DFT results

gaseous SeOF3, name: trifluorooxoselenium by ωB97M-V//ωB97X-D3(BJ) → adiabatic electron affinity (AEA) 5.14 eV
gaseous TaMeCl4, name: tetrachloro(methyl)tantalum by PBE0-D3(BJ)//ωB97X-D3(BJ) (remark: not checked against measurements) → IP_vert 10.60 eV, IE_ad 9.00 eV, electron affinity at the fixed neutral geometry 1.88 eV, adiabatic electron affinity (AEA) 2.11 eV, negative-ion vertical detachment energy 2.41 eV
silicon (100)-(2×1) whose dimers each hold one OH and one hydrogen, with all OH on the same side of the row, etch step (*Si)2(*SiH)Si(OH) + H2O(g) + H2O(g) → (*Si)2Si(OH)2 + *SiH2 + H2O(g) (H2O breaking the Si-Si dimer bond, with a second H2O as the proton's relay), surface unit cell of 1.18 nm² by ωB97M-V//r²SCAN+rVV10 with a CCSD(T) cluster correction (remark: r2SCAN+rVV10 missed its lab check on barriers; a higher saddle may lie on the way) → reaction barrier with respect to the adsorbed reactant 1.84 eV, transition-state energy relative to the separated reactants 0.59 eV, reverse reaction barrier with the products still adsorbed 1.99 eV
4H-SiC (P63mc) doped with indium to 3.0×10²¹ cm⁻³ (6.25% of the silicon sites), dopants: neutral and periodic, site: hexagonal, neighbors: 4 C, lattice: undoped r2SCAN, site symmetry: 3m, SOC: off by r²SCAN (remark: not checked against measurements; another form is close in energy, and other methods may prefer it; its carriers are neither clearly free nor bound) → ΔEC on doping (host-core aligned) 0.217 eV, spectral weight retained by the conduction band edge 91 %, In character of the CBM 4.4 %, minority-spin CBM minus majority-spin CBM 0.021 eV
clean (001) surface of C54-type TiSi₂, reaction [C6H6N]* + MoCl5 → Cl* + [C6H6N]MoCl4 at a full inhibitor layer of aniline (bound by aniline → C6H6N* + H*; 4.5 per nm²), 1.57 nm² surface unit cell by rev-vdW-DF2//r²SCAN+rVV10 (remark: not checked against measurements; the slab has a lower form) → reaction energy with the products still adsorbed, referenced to the separated reactants 1.11 eV, net reaction energy with reactants and products at infinite separation -0.63 eV
O vacancy with added H and F near the interface of amorphous Al₂O₃ on amorphous InGaZnO₄, a-InGaZnO₄ side of interface 2, d = 0.7 Å by HSE06 (remark: one site in one model; not checked against measurements) → binding energy (positive if bound) relative to a free H atom and a free F atom (charge +1 before and after) 7.19 eV, binding energy (positive if bound) relative to a free H atom and a free F atom (charge 0 before and after) 7.81 eV
substitutional Cu at a site 0.7 Å below the Ru(10-10) surface by BEEF-vdW on rescaled rev-vdW-DF2 geometries (remark: the same calculation in rev-vdW-DF2 missed its lab check on pure metals) → substitution energy E_sub (Cu on the Ru site, elemental solid reference states) 0.20 eV, segregation energy relative to the equivalent site 4.6 Å below the surface (negative if this site is favored) -0.62 eV
amorphous SiOCN with 11 at.% H (Si₄₀O₄₀N₁₈C₁₀H₁₄ model), reaction Si-O + H2O → Si-OH + H-O of one molecule with one Si-O bond, at one 1.63 Å bond picked as typical, with the attacked Si bonded to 2 O, 1 N and 1 C, and the leaving O to 2 Si at an angle of 126° to the bond, at the transition state by r²SCAN+rVV10 (remark: the glass is a bond-switching model; the attacked bond doesn't fully break) → imaginary normal-mode frequency with the remainder of the glass matrix immobilized 1046 cm-1, distance between the attacked Si and the leaving O 1.84 Å, d(Si–O) between the attacked atom and the O from the molecule 1.80 Å, separation of the migrating hydrogen from the molecule-derived oxygen 1.20 Å, O(leaving)–H(transferred) distance 1.24 Å
the reaction N(CH3)2* → CH3NCH2* + H* on Si-terminated TiSi(210) (axes b < c < a) by RPBE//rev-vdW-DF2 (remark: not checked against measurements) → ΔrE for separately adsorbed species 0.38 eV
neutral Ca atom interacting with a neutral Cd atom in vacuum, lowest-energy state found, ratio of the interatomic potential to the unscreened nuclear repulsion by scalar-relativistic r²SCAN (remark: not checked against measurements) → screening function φ(0.25 Å) 0.180, screening function φ(0.3 Å) 0.143, screening function φ(0.35 Å) 0.113, screening function φ(0.4 Å) 0.0902, screening function φ(0.45 Å) 0.0735, screening function φ(0.5 Å) 0.0608
bare (110) face of tungsten, reaction HfCl4 → HfCl3* + Cl* at a full inhibitor layer of C6H6 (bound by C6H6 → C6H5* + ½ H2; 2.7 per nm²), less one molecule per cell,, 1.48 nm² periodic slab, gas held at 10 Pa by transition-state theory on rev-vdW-DF2//r²SCAN+rVV10 (remark: not checked against measurements; from a constrained structure, not a true saddle; its electronic state is in doubt; with estimated vibrations) → log10(k_rev/s⁻¹) at 250 °C 12.0
titanium mononitride (Fm-3m), substitutional Co on the Ti site at the maximum of the generalized stacking fault energy (GSFE) curve for 1/2[1-10] slip on the (110) plane by r²SCAN → Q_Bader(Co), site nearest the fault plane 0.86 e, nearest-neighbour distance of Co at the site closest to the fault plane 1.948 Å, Bader charge on Co in the bulk-like region far from the fault 0.97 e, Co nearest-neighbour distance far from the fault plane 2.15 Å, ΔV_rel at a site remote from the fault plane -0.6 Å^3
boron nitride (F-43m), Zr substituting for B (Zr_B) by r²SCAN with HSE06 band edges (remark: not converged with the cell's size; less sure for a partly filled d or f shell; the host's gap may be too narrow; this method missed its lab check) → E(+1/0) - E_VBM 4.87 eV, E_CBM - E(+1/0) 0.92 eV
bare monoclinic HfO2(-111), Mo atom (in F5Mo; bonded to 5 F, and to 2 O of the surface) of the adsorbed product of the step MoF6 → MoF5* + F*, coverage 0.76 per nm² by r²SCAN on r²SCAN+rVV10 geometries (remark: the product may have lower forms; less sure, as electrons probably drifted into a level that the hole pulls down) → q_Bader(Mo) with the core hole (hole charge included) 2.65 e, core-hole-induced increase in the adsorbate's Bader electron count (overestimates CT) 0.81
ordered Hf₀.₅Zr₀.₅O₂ (Pc), F–H complex (F_O–Hᵢ), polar orthorhombic phase, Hf and Zr in alternate (001) planes, charge -1, spin 1/2, on the O site with 1 Hf and 2 Zr at a mean 2.11 Å, about C1 symmetry, nucleus: Zr with 6 O at 2.12 to 2.48 Å, 1 F at 2.15 Å and 1 H at 2.16 Å, with the most spin by PBEsol on HSE06 geometries (remark: not checked against measurements; this charge is never the stable one) → ⁹¹Zr quadrupole coupling constant CQ 31.7 MHz
A-lanthanum(III) oxide, vacancy–H complex (v_La–Hᵢ), in the q = -2 charge state by r²SCAN (remark: such values missed their lab check, which had only other elements) → initial-state La 3d core-level binding-energy shift relative to the perfect crystal, averaged over 3 atoms 3.5 Å from the defect center -0.08 eV, initial-state shift in La 3d core-electron binding energy (ΔCEBE) from its perfect-crystal value, for a single atom 3.6 Å from the defect center -0.07 eV, initial-state shift in La 3d core-electron binding energy (ΔCEBE) from its perfect-crystal value, for a single atom 4.0 Å from the defect center 0.00 eV, initial-state shift in La 3d core-electron binding energy (ΔCEBE) from its perfect-crystal value, for a single atom 5.4 Å from the defect center -0.44 eV
Zn(C₂H₅)(acac)* on Mo(110), acac: acetylacetonate by optB88-vdW//rev-vdW-DF2 (remark: the same calculation in rev-vdW-DF2 missed its lab check on binding energies; some starts fell apart, so it may be short-lived) → Gibbs adsorption energy within the harmonic approximation at 200 °C and 10 Pa -1.96 eV, Gibbs adsorption energy within the harmonic approximation at 300 °C and 10 Pa -1.64 eV, Gibbs adsorption energy within the harmonic approximation at 400 °C and 10 Pa -1.32 eV
amorphous indium gallium zinc oxide with an atomic ratio of In:Ga:Zn = 2:1:3, Zn atom (neighbours O at 1.90, 1.98 and 1.98 Å; H at 1.76 Å; nearest metal Zn at 2.99 Å; 1.76 Å from the defect) at an O vacancy holding one H (charge -1; as H on metal; the missing O was bonded to 2 In and 2 Zn; nearest metals Zn at 1.9 Å, In at 1.9 Å, Zn at 2.3 Å, In at 2.6 Å and Zn at 3.7 Å) by HSE06 on r²SCAN geometries (remark: such values missed their lab check; a learned potential made the glass; it may ionize in a larger cell; metals trap two of the electrons, and in HSE06 such forms are almost never as stable as charge +1) → ⁶⁷Zn quadrupole coupling constant (C_Q) 24.6 MHz, ηQ 0.85
Σ5 (210)[001] STGB in fcc Ir by r²SCAN → radius of the largest empty sphere, measured to the nearest atom center 2.25 Å
neutral H atom interacting with a neutral Co atom in vacuum, lowest potential curve found, separated-atom asymptote set to zero by scalar-relativistic PBE0 (remark: not checked against measurements) → two-body interaction energy at 1.2 Å separation -1.300 eV
HfF₄(100), reaction Hf(CF3COO)2* + 2 F* → Hf vacancy + HfF2(CF3COO)2(g) at a top Hf atom (originally bonded to 6 F), surface unit cell of 1.52 nm² by ωB97M-V//r²SCAN+rVV10 (remark: not checked against measurements) → desorption energy (E_des) of the etch product 4.77 eV
H-covered Ge(110), reaction SnH4(g) + H* → SnH3* + H2(g) (exchange with a surface group; the two bonds swap partners) at a surface Ge atom, 1.36 nm² cell by RPBE//r²SCAN+rVV10 (remark: not checked against measurements) → activation energy with respect to the adsorbed reactant 1.80 eV, transition-state energy relative to the separated reactants 1.89 eV, maximum uphill energy along the full pathway through desorption, from any state to any later one 1.89 eV
H interstitial near the amorphous HfO₂/monolayer WSe₂ interface, 0.4 Å into the monolayer WSe2 from interface 1, bonded to 1 O at charge +1, bonded to 1 Hf at charge -1 by HISS (remark: one site in one model; one charge is only metastable; its depth differs with its charge; the same calculation in HSE06 missed its lab check) → trap level Et(+1/0) measured from EV of the WSe₂ monolayer 2.92 eV, trap level Et(0/-1) measured from EV of the WSe₂ monolayer -0.14 eV
hydroxylated α-Al₂O₃(0001) surface with 5.1 terminal and 5.1 bridging OH groups per nm², band of the Al-O stretch of OH bonded to Al (mixed with the motion of the slab's own bonds; 7 modes per cell), 1.4 nm² supercell by rev-vdW-DF2 → mean bond distance of the stretching bonds 1.717 Å
gas-phase dissociation nacnac → CH3NC(CH3)CHC(CH3)NCH2 + H, parent molecule: the neutral radical of the N,N'-dimethyl-2,4-pentanediiminato ligand by PBE0-D3(BJ)//ωB97X-D3(BJ) (remark: not checked against measurements) → bond dissociation energy (BDE) at 0 K 2.20 eV
suspended 6-cation-layer-thick TiO₂ membrane cut parallel to the (110) plane of anatase (I41/amd), zero adsorbate coverage by r²SCAN+rVV10 (remark: this method missed its lab check) → interlayer relaxation between cation layers 1 and 2 relative to the bulk (numbered from the surface, averaged over both faces) -44.2 %, interlayer relaxation between cation layers 2 and 3 relative to the bulk (numbered from the surface, averaged over both faces) 31.3 %, interlayer relaxation between cation layers 3 and 4 relative to the bulk (numbered from the surface, averaged over both faces) -25.8 %
SiH₃-Br in water, pre-attack state, target bond denoted by the dash by ωB97M-V/SMD//B3LYP-D4 → bond order (Wiberg) of the Si–Br linkage to the departing fragment 0.91, IAO charge on the central Si atom 0.74 e, IAO partial charge of the leaving bromine atom -0.33 e, HOMO level -10.611 eV, E_LUMO (possibly a diffuse state) 0.806 eV
gaseous Mo(OH)4⁻, quartet, anion of: tetrahydroxomolybdenum by ωB97M-V//ωB97X-D3(BJ) (remark: a ground state's spin is unsure) → ΔE_elec (doublet − quartet) 0.09 eV
the gas-phase dissociative electron attachment e⁻ + Mo(NtBu)2Br → Mo(NtBu)2⁻ + Br by B2GP-PLYP-D3(BJ)//ωB97X-D3(BJ) (remark: not checked against measurements; spin-contaminated) → thermochemical threshold at 0 K 3.16 eV
regular Si-Si bond with added H and OH near the interface of SiO2 on Si(001) (model 2), at a depth of 1.9 Å in the Si from interface 1 by r²SCAN (remark: one site in one model; a lower structure may be missing; not checked against measurements) → passivation reaction energy (negative if exothermic) exchanging atoms with H2 molecules and O2 molecules (Fermi level at mid-gap of Si) -3.37 eV, passivation reaction energy (negative if exothermic) from H2O (Fermi level at mid-gap of Si) -0.89 eV
rearranged OH-bearing amorphous InGaZnO₄ surface at an adsorbed HF coverage of 0.9 nm⁻², surface unit cell of 1.16 nm² by r²SCAN+rVV10 (remark: from a provisional projection; one patch of a glass that a learned potential made) → average ICOHP of the F-Ga bonds for added F coordinated to 1 Ga -5.97 eV, ICOBI_avg (F–Ga) for added F with 1 F–Ga bonds 0.52
an isolated pair of neutral Nb and W atoms, lowest electronic state found, relative to the separate atoms by scalar-relativistic r²SCAN (remark: not checked against measurements; lacks spin-orbit coupling, which matters here) → two-body interaction energy at 1.1 Å separation 127.8 eV, two-body interaction energy at 1.2 Å separation 75.46 eV, two-body interaction energy at 1.3 Å separation 43.24 eV, two-body interaction energy at 1.4 Å separation 23.34 eV, two-body interaction energy at 1.5 Å separation 11.23 eV, two-body interaction energy at 1.6 Å separation 4.129 eV